Calculated properties

| crystal | space group | case | method | result |
|---|---|---|---|---|
| Ra<sub>3</sub>Te<sub>2</sub>O<sub>9</sub> | P6<sub>3</sub>/mmc | K<sub>Ra</sub> defect | the study of a defect (r2SCAN, against HSE06's band edges, with one trapped carrier's self-interaction removed) | defect formation energy E<sub>f</sub> (E<sub>F</sub> at midgap, most favorable chemical potentials) 0.57 eV |
| Sr3Ga2O6 | I4/mmm | - | r2SCAN+rVV10 | cell volume per atom 13.5 Å^3/atom |
| Ca<sub>5</sub>Ge<sub>3</sub> | I4/mcm | - | r2SCAN | E<sub>form</sub> -0.73 eV atom⁻¹ |
| Cs<sub>10</sub>TaAsS<sub>8</sub>Cl<sub>4</sub> | Imm2 | - | HSEsol | E<sub>form</sub> -1.48 eV atom⁻¹ |
| Y3ZrN4 | Pm-3m | - | r2SCAN | density 6.20 g/cc; decomposition energy ΔE<sub>d</sub> (compound minus competing phases) 41 meV atom⁻¹; crystal binding energy relative to isolated atoms 6.58 eV atom⁻¹; total density of states (TDOS) at E<sub>F</sub> 0.14 per eV per atom |
| As2SeS2 | P21/c | Se vacancy | the study of a defect in HSE06 (with r2SCAN+rVV10's lattice and size correction) | E<sub>C</sub> − E<sub>D</sub> (HSE06) 1.13 eV; HSE06 defect acceptor level above the VBM 1.47 eV; HSE06 energy separation between the deepest defect level and the nearest band edge 0.71 eV |
| K<sub>2</sub>HgGeTe<sub>4</sub> | I-42m | - | r2SCAN | cell volume per atom 34.1 Å^3/atom |
| rock-salt lithium bromide | - | V<sub>Li</sub>[0] defect, Li-rich | r2SCAN | defect formation enthalpy ΔH<sub>f</sub> 4.51 eV |